Formula, Symmetry, Case, Functional, Remark, Binding energy of interstitial chlorine to the vacancy excluding ZPE (positive for attraction) [eV], "E_b(Cl–vacancy) for interstitial Cl (positive = bound, incl. r²SCAN ZPE) [eV]"
Nb2N, P-31m, "Cl trapped at a vacancy of Nb, Cl next to 5 Nb and 4 N", PBEsol on rescaled r2SCAN geometries, "not checked against measurements; the lowest interstitial has a host atom off its site, which may take a high barrier to reach; in the undisturbed crystal it would dissolve less, bind to vacancies more strongly and perhaps move faster", 3.59, 3.61